Calculated properties

According to DFT-r2SCAN, an In atom (neighbours O at 2.09, 2.14, 2.20, 2.26, 2.31 and 2.33 Å; H at 2.17 Å; nearest metal Ga at 2.92 Å; 2.17 Å from the defect) at an O vacancy with one H 3.3 Å away (charge 0; as H on metal; the missing O was bonded to 3 Ga; the metals nearest to the vacant site are Ga at 1.4 Å, Ga at 1.8 Å, Ga at 2.2 Å, Ga at 3.2 Å and Ga at 3.6 Å) in non-crystalline In-Ga oxide of metal composition In:Ga = 1:5 (remark: a learned potential made the glass; this form is never the stable one in HSE06) has a s-orbital spin population in the atom's PAW sphere of 0.003 electrons, a np↑ − np↓ within the atomic PAW sphere of 0.002 electrons and a net spin of d character in the atom's projector augmented-wave sphere of 0.001 electrons.
According to r²SCAN molecular dynamics, one impact of a neutral 50 eV Ar atom on reconstructed bare β-Si3N4(0001) (incident at 55° from the normal, on a line that passes 0.82 Å from N 0.5 Å below the top and 1.53 Å from Si 1.9 Å below the top, slab at 0 K, depths below the host's highest atom, negative above it) (remark: one trajectory, not a mean) has a projectile depth at 0.8 fs of -2.77 Å, a projectile depth at 5 fs of -2.40 Å, a projectile depth at 9.2 fs of -2.02 Å, a projectile depth at 13.4 fs of -1.65 Å, a projectile depth at 17.6 fs of -1.28 Å and a projectile depth at 21.7 fs of -0.91 Å.
At the DFT-PBEsol level, the antipolar Pbca phase of HfO2 with Ba substituted on 6.25% of the cation sites and 3.12% of the O sites vacant for charge compensation (clamped to the polar phase's (111) plane at +2% biaxial strain, in its own lowest orientation, one quasi-random Hf30Ba2O62 cell) (remark: not checked against measurements) shows an energy relative to the polar orthorhombic Pca2_1 film of -9.9 meV per formula unit.
According to DD-PBE0 on HSE06 geometries, hafnium-site barium paired with an oxygen vacancy (BaHf–VO) in monoclinic HfO2 [P2_1/c, #14] (charge +1, spin 1/2, on the O site with 3 Hf at a mean 2.08 Å, about C1 symmetry, nucleus: Ba with 8 O at 2.40 to 3.35 Å, part of the defect, 2.42 Å from the atom with the most spin) (remark: this charge is never the stable one; the isotropic part lacks core polarization) has an isotropic ¹³⁷Ba hyperfine coupling a of 104 MHz and an anisotropic ¹³⁷Ba hyperfine parameter b (A∥ = a + 2b) of 41.8 MHz.
According to r²SCAN+rVV10 with HSE06 band edges + a polaron self-interaction correction, the chlorine interstitial (Cl_i) in ordered Mg0.5Zn0.5Se [P-4m2, #115] (an ordered alloy) (remark: a lower state may be missing; a charge may not be stable; the host's gap may be too narrow) has an acceptor ionization energy (0/−1) of 1.58 eV and a trap depth Ec − Et (0/−1) of 1.37 eV.
According to DFT-HSE06, gallium-site iridium (IrGa) in cubic GaP (in its lowest form at each charge) (remark: the spin is unsure; not checked against measurements) has a diagonal component of the isotropic elastic dipole tensor, P11 = P22 = P33 (charge state -1, EF at VBM, positive for lattice expansion) of -1.8 eV.
According to ωB97M-V/C-PCM//B3LYP-D4, the aqueous oxidation of the Si-H bond of SiH2(NH2)-H (a cluster model of hydrogen-rich nitride or polysilazane) by H2O2 (3 further explicit waters, etchant at 1 mol/L, multistep oxidation) (remark: this method missed its lab check; probably overstates the barrier, as another protonated group would leave first; probably too high, as this functional overestimates saddles with a long O-O bond) has a Gibbs free energy barrier at 25 °C (largest rise from the reactants or any preceding minimum) of 98.8 kJ mol⁻¹ and a common logarithm of the transition-state theory (TST) rate per bond per second in 1 molar etchant at 25 °C of -4.5.
At the rev-vdW-DF2 level, the reaction Ni(CH2CHCH2)(Cp)* → Ni(Cp)* + CH2CHCH2* on Ni/Si-terminated NiSi(111) precovered with 4.3 I per nm² (1.16 nm² cell) (remark: this method missed its lab check on clean surfaces' barriers; the layer rearranges into a higher form than its reference, and a lower one may exist; any barrier to entering the layer is left out) shows an ETS relative to the gas-phase reactant of 0.28 eV.
At the DFT-r2SCAN level, an O atom (bonded to 2 In and 2 Zn; 3.67 Å from the defect) at an O vacancy (charge 0; the missing O was bonded to 3 In and 1 Zn; nearest metals In at 2.0 Å, In at 2.1 Å, In at 2.5 Å, Zn at 2.8 Å and In at 3.0 Å) in non-crystalline In-Zn oxide of metal composition In:Zn = 2:1 (remark: not checked against measurements; a learned potential made the glass; it may ionize in a larger cell; with the core hole its sign may differ) shows an initial-state chemical shift of the O 1s binding energy from its mean in the defect-free film of 0.33 eV and a defect-induced initial-state shift in the O 1s binding energy of the same atom of 0.06 eV.
At the LAK on r²SCAN geometries level, an O atom (bonded to 2 Ga and 1 Zn; 3.90 Å from the defect) at an O vacancy holding one H (charge -1; as H on metal; the missing O was bonded to 1 In, 1 Ga and 2 Zn; nearest metals In at 1.6 Å, Ga at 1.6 Å, Zn at 2.5 Å, Ga at 2.9 Å and Zn at 2.9 Å) in amorphous In-Ga-Zn oxide (In:Ga:Zn = 1:1:2) (remark: such values missed their lab check; a learned potential made the glass; metals trap two of the electrons, and in HSE06 such forms are almost never as stable as charge +1) shows a ¹⁷O NMR quadrupolar coupling parameter C_Q of 4.93 MHz.
At the PBEsol ΔSCF on r²SCAN geometries level, aluminum-site silicon paired with lanthanum-site strontium (SiAl–SrLa) in rhombohedral AlLaO3 (charge 0, atom: O with 1 Si at 1.81 Å, 1 Al at 2.00 Å, 3 La at 2.53 to 2.69 Å and 1 Sr at 2.86 Å, 1.8 Å from the defect) (remark: such values missed their lab check) shows an O 1s core-level shift relative to the perfect crystal of 0.34 eV.
According to r²SCAN-D4//ωB97X-D3(BJ), a ligand-exchange intermediate for Nb(CH3)3F2(g) + Al(CH3)3(g) → Nb(CH3)4F(g) + Al(CH3)2F(g) (singlet, with both the old and the new bonds) (remark: not checked against measurements) has a H_rel (298 K, separated reactants as zero) of -49.9 kJ mol⁻¹.
At the rev-vdW-DF2 level, an ordered monolayer of the silanetriol C12H28O3Si (O-H* + R-Si(OH)3 → O-Si(OH)2R* + H2O, R = dodecyl) on hydroxylated rutile SnO2(110), with 4.7 terminal OH and 4.7 bridging OH per nm² (4.66 molecules per nm², 2 per cell) (remark: sensitive to the slab's thickness; the silanes aren't cross-linked; includes a rearrangement of the surface) shows a N_gauche in the tails of 0 per cell, an average number of bonds to the surface of 1 per molecule and an average adsorbate–substrate bond length d(Si–O) of 1.71 Å.
At the RPBE//rev-vdW-DF2 level, CH2C(OH)CHCO* → CH2C(O)CHCO* + H* on Rh(100) (remark: not checked against measurements) shows an energy of reaction with all species adsorbed separately of -0.43 eV.
According to DFT-r2SCAN, an O atom (bonded to 1 Ga and 2 Zn; to 2 Ga and 1 Zn without the defect; 2.36 Å from the defect) at interstitial H (charge -1; as a hydroxyl; nearest metals Ga at 2.5 Å, Zn at 2.6 Å, Zn at 2.8 Å, Zn at 2.8 Å and Ga at 3.1 Å) in amorphous Ga-Zn oxide (Ga:Zn = 1:1) (remark: not checked against measurements; a learned potential made the glass; metals trap two of the electrons; includes a lasting rearrangement of the glass; without the cell's charged background, about 0.2 eV higher per unit of positive charge; with the core hole its sign may differ) has an initial-state chemical shift of the O 1s binding energy from its mean in the defect-free film of -0.52 eV and a defect-induced initial-state shift in the O 1s binding energy of the same atom of -0.35 eV.
According to r²SCAN+rVV10, WF6 adsorbed on 4H-SiC(000-1), with one H on each top C atom (coverage 1.02 per nm², intact) (remark: the gap nearly closes, so it's sensitive to the cell and method) has a closest-contact distance between adsorbate W and surface H atoms not bonded to each other of 3.51 Å and a largest Δd(W-F) on adsorption of 0.023 Å.
According to DFT-r2SCAN, an O atom (bonded to 1 Ga and 2 Zn; 3.90 Å from the defect) at an O vacancy holding one H (charge -1; as H on metal; the missing O was bonded to 2 Ga and 2 Zn; nearest metals Ga at 1.8 Å, Zn at 2.1 Å, Zn at 2.1 Å, Ga at 2.4 Å and Ga at 3.3 Å) in amorphous Ga-Zn oxide (Ga:Zn = 2:1) (remark: such values missed their lab check; a learned potential made the glass; metals trap two of the electrons; includes a lasting rearrangement of the glass) has a ¹⁷O NMR quadrupolar coupling parameter C_Q of -4.44 MHz and a ηQ of 0.79.
According to binary-encounter-Bethe (BEB) theory on Hartree-Fock orbitals with an ωB97M-V threshold, gaseous Cr(CO)5(SMe2) (name: pentacarbonyl(dimethyl sulfide)chromium) (remark: not checked against measurements; its ionization threshold is unsure) has a Maxwellian EII rate coefficient at kT_e = 2 eV of 9.2e-16 m³/s, a Maxwellian EII rate coefficient at kT_e = 3 eV of 5.2e-15 m³/s, a Maxwellian EII rate coefficient at kT_e = 5 eV of 2.8e-14 m³/s and a Maxwellian EII rate coefficient at kT_e = 10 eV of 1.5e-13 m³/s.
At the ωB97M-V/C-PCM//B3LYP-D4 level, the aqueous cleavage of the B-O bond of BF2-OSi(OH)3 (a cluster model of borosilicate glass) by HO2⁻ (keeping its O-O bond) (3 further explicit waters, etchant at 1 mol/L, associative path) (remark: this method missed its lab check) shows a Gibbs free energy of the reactant complex relative to the separated reactants at 25 °C of -34.0 kJ mol⁻¹, a ΔG for forming the first intermediate, an adduct, from the separate reactants at 25 °C of -121.7 kJ mol⁻¹, a second-intermediate free energy referenced to the free reactants (adduct, 25 °C) of -50.4 kJ mol⁻¹ and a Gibbs free energy of the product complex relative to the separated reactants at 25 °C of -111.2 kJ mol⁻¹.
At the DFT-HSE06 level, the aluminum interstitial (Al_i) in rhombohedral TiBaO3 (remark: a lower state may be missing; the host's gap is unsure; this method missed its lab check) shows a trap depth Ec − Et (+3/+2) of 0.81 eV.
According to r²SCAN-D4//ωB97X-D3(BJ), the reactant complex of the gas-phase reaction Mo(MeCp)(CO)(NO) + Si(NH2)(OSiH3)3 → MoH(NHSi(OSiH3)3)(MeCp)(CO)(NO) (singlet; second reactant: a molecular model of an amino group on oxide; surface modeled: silicon oxynitride) (remark: not checked against measurements) has a H_rel (298 K, separated reactants as zero) of -168.7 kJ mol⁻¹.
According to DFT-r2SCAN, an In atom (bonded to 4 O; to 5 O without the defect; 2.23 Å from the defect) at an O vacancy (charge 0; the missing O was bonded to 2 In and 1 Ga; nearest metals Zn at 1.5 Å, Ga at 1.8 Å, In at 2.2 Å, In at 2.4 Å and In at 3.7 Å) in amorphous In-Ga-Zn-O (In:Ga:Zn = 1:2:1) (remark: not checked against measurements; a learned potential made the glass; with the core hole its sign may differ) has an initial-state chemical shift of the In 1s binding energy from its mean in the defect-free film of 0.62 eV and a defect-induced initial-state shift in the In 1s binding energy of the same atom of 0.55 eV.
According to LAK on r²SCAN geometries, an O atom (bonded to 4 Zn; 2.53 Å from the defect) at an O vacancy (charge +2; the missing O was bonded to 1 In and 2 Zn; nearest metals In at 2.1 Å, Zn at 2.3 Å, Zn at 2.4 Å, Zn at 3.1 Å and Zn at 3.1 Å) in non-crystalline In-Zn oxide of metal composition In:Zn = 1:5 (remark: such values missed their lab check; a learned potential made the glass) has a ¹⁷O NMR quadrupolar coupling parameter C_Q of -1.67 MHz.
According to PBE0-D3(BJ)//ωB97X-D3(BJ), the addition channel of the gas-phase MoO2Cl2 + HBr reaction leading to MoO(OH)BrCl2 (remark: not checked against measurements) has an activation enthalpy ΔH‡ at 298 K for the singlet pathway from isolated reactants of 44.8 kJ mol⁻¹.
At the r²SCAN+rVV10 level, an O atom (bonded to C, and to 3 Ta of the surface) of intact adsorbed acetylacetone (enol) on uncovered (110) face of tantalum (coverage 0.81 per nm²) shows a bond distance R(O–C) of 1.47 Å, a shortest adsorbate–surface O–Ta distance of 2.12 Å, a longest adsorbate–surface O–Ta bond of 2.26 Å and a height along the surface normal, measured from the adsorbate-free slab's topmost heavy atom of 1.4 Å.
According to RPBE//rev-vdW-DF2, the reaction Al(acac)* → Al* + acac* on Al-terminated Ni2Al3(10-11) (acac: acetylacetonate) (remark: this method puts whole depositions too far uphill) has an energy of reaction with all species adsorbed separately of -0.42 eV.
According to rev-vdW-DF2 on r²SCAN+rVV10 geometries, one N2 molecule in Y2Si2O7 with an amorphous structure (at one cell's bottleneck, in a ring of 2 Y, 3 Si and 5 O atoms, centred 1.74 Å from the nearest atom of the undisturbed glass, closest contact N to O 2.35 Å) (remark: not checked against measurements; a learned potential made the glass; bonds of the glass change; a lower path may be missing) has an overall permeation barrier along the optimal minimum-energy path (MEP) through the glass, referenced to the isolated gas species of 3.78 eV and an Ea for diffusion (highest transition state on the easiest route through the glass vs. the most stable site) of 3.43 eV.
According to DFT-r2SCAN, polar Pca2₁ HfO2 with cation-site Al and anion-site H fractions of 6.25% and 3.12% respectively (stress-free, one quasi-random Hf30Al2O62H2 cell) (remark: not checked against measurements) has a bulk modulus (Voigt–Reuss–Hill average) of 206 GPa and a Hill average of the shear modulus, μH of 107 GPa.
At the binary-encounter-Bethe (BEB) theory on G0W0 levels//ωB97X-D3(BJ) level, gaseous SnH3I (name: trihydridoiodotin) (remark: not checked against measurements) shows a total ionisation cross section σ_ion for 10 eV electrons of 0.0643 Å², a total ionisation cross section σ_ion for 12 eV electrons of 1.02 Å², a total ionisation cross section σ_ion for 15 eV electrons of 3.18 Å², a total ionisation cross section σ_ion for 20 eV electrons of 6.14 Å², a total ionisation cross section σ_ion for 30 eV electrons of 9.50 Å² and a total ionisation cross section σ_ion for 50 eV electrons of 11.1 Å².
At the r²SCAN-D4//ωB97X-D3(BJ) level, e⁻ + ScCl3(py) → ScCl2(py)⁻ + Cl (gas-phase DEA) (py: pyridine) (remark: not checked against measurements; a ground state's spin is unsure) shows a thermochemical reaction threshold ΔE(0 K) of 3.85 eV.
At the ωB97M-V/C-PCM//B3LYP-D4 with no outer waters level, the aqueous half-reaction [WOF(OH)3]⁻ + H2O + H⁺ + e⁻ ⇌ [WF(OH)4(H2O)]⁻ (remark: the same calculation in ωB97M-V/SMD missed its lab check) shows a standard reduction potential vs. SHE of -1.17 V.
At the r²SCAN+rVV10 level, tetragonal (P42/nmc) HfO2 with Lu on 6.25% of the cation sites and compensating vacancies on 1.56% of the O sites (clamped to the polar phase's (111) plane at 0% biaxial strain, in its own lowest orientation, one quasi-random Hf30Lu2O63 cell) shows an effective coordination of Lu atoms of 7.4, a mean Lu bond length of 2.279 Å, an effective coordination of Hf atoms of 6.6, a mean Hf bond length of 2.132 Å, an effective coordination of O atoms of 3.4 and a mean O bond length of 2.139 Å.